Task: estimate the GGA-PBE result for tetragonal CoNi2Si6 (I4/mmm, #139) (ε_biax = +1% in the (110) plane).
Answer: lattice constant a 3.822 Å, lattice constant c 16.30 Å, density 4.811 g/cm³, mean distance to the nearest neighbour 2.331 Å, shortest distance from Ni to its first shell of neighbours 2.337 Å and longest distance from Ni to its first shell of neighbours 2.372 Å

Task: estimate the GGA-PBE result for CsKFe4As4 (Cmmm) (-1.5% uniaxial strain along [100]).
Answer: lattice constant a 5.231 Å, lattice constant b 15.16 Å, lattice constant c 5.312 Å, density 5.479 g/cm³, mean distance to the nearest neighbour 2.580 Å and shortest distance from Fe to its first shell of neighbours 2.342 Å

Task: estimate the PBE+D3(BJ) result for rhombohedral Mo2PS2 (R-3m, #166) (at 1.5 gigapascals).
Answer: lattice constant a 3.112 Å, lattice constant c 27.57 Å, density 6.184 g/cm³, mean distance to the nearest neighbour 2.393 Å, shortest distance from S to its first shell of neighbours 2.354 Å and longest distance from S to its first shell of neighbours 2.354 Å

Q: What does PBE+D3(BJ) give for monoclinic W2Mo2S3Se5 (Pm, #6) (ε_biax = -1.2% in the (001) plane)?
A: The lattice constant a is 5.522 Å, the lattice constant b is 3.192 Å, the lattice constant c is 12.62 Å, the density is 7.840 g/cm³, the mean distance to the nearest neighbour is 2.448 Å and the shortest distance from W to its first shell of neighbours is 2.392 Å.

Q: What does PBE+U give for MoCr2BiO8 (C2/m)?
A: The lattice constant a is 9.817 Å, the lattice constant b is 8.406 Å, the lattice constant c is 7.481 Å and the β of the conventional cell is 98.50 °.

Q: What does GGA-PBEsol give for CdZnAsI (R3m)?
A: The lattice constant a is 4.430 Å, the lattice constant c is 21.38 Å, the density is 5.205 g/cm³, the mean distance to the nearest neighbour is 2.525 Å, the shortest distance from I to its first shell of neighbours is 2.865 Å and the longest distance from I to its first shell of neighbours is 2.865 Å.

Q: What does PBE+D3(BJ) give for 4H-SnS2?
A: The lattice constant a is 3.670 Å, the lattice constant c is 11.64 Å, the density is 4.471 g/cm³, the mean distance to the nearest neighbour is 2.584 Å and the shortest distance from Sn to another atom is 2.584 Å.
Experiment gives it a = 3.65, c = 11.8 Å (berndtite-4H). Experiment gives SnS2 (P-3m1) a density of 4.5 g/cm³ (288 to 298 K).

Q: What does GGA-PBEsol give for orthorhombic GeSi11 (Pmm2, #25) (+2% [010] uniaxial strain)?
A: The lattice constant a is 3.857 Å, the lattice constant b is 11.83 Å, the lattice constant c is 5.408 Å, the density is 2.567 g/cm³, the mean distance to the nearest neighbour is 2.363 Å and the shortest distance from Ge to its first shell of neighbours is 2.392 Å.

Task: estimate the r²SCAN result for monoclinic Ru3IrO8 (C2/m, #12) (ε_biax = +0.75% in the (001) plane).
Answer: lattice constant a 9.039 Å, lattice constant b 6.314 Å, lattice constant c 4.436 Å, density 8.179 g/cm³, mean distance to the nearest neighbour 1.944 Å and shortest distance from Ru to its first shell of neighbours 1.938 Å

Q: What does GGA-PBEsol give for MgSiO3 (Cm)?
A: The lattice constant a is 12.18 Å, the lattice constant b is 2.813 Å, the lattice constant c is 5.988 Å, the density is 3.366 g/cm³, the mean distance to the nearest neighbour is 1.744 Å and the β of the conventional cell is 105.0 °.
When MgSiO3 (orthoenstatite, Pbca) is measured, the density is 3.209 g/cm³.

Task: estimate the GGA-PBEsol result for trigonal CdHgZn2S4 (P3m1, #156).
Answer: lattice constant a 3.939 Å, lattice constant c 13.09 Å, density 5.401 g/cm³, mean distance to the nearest neighbour 2.374 Å, shortest distance from Cd to its first shell of neighbours 2.484 Å and longest distance from Cd to its first shell of neighbours 2.507 Å

Task: estimate the GGA-PBEsol result for tetragonal Fe2Pt3Ni3 (P4mm, #99) (ε_biax = +1% in the (001) plane).
Answer: lattice constant a 3.783 Å, lattice constant c 7.078 Å, density 14.31 g/cm³, mean distance to the nearest neighbour 2.517 Å, shortest distance from Ni to its first shell of neighbours 2.452 Å and longest distance from Ni to its first shell of neighbours 2.675 Å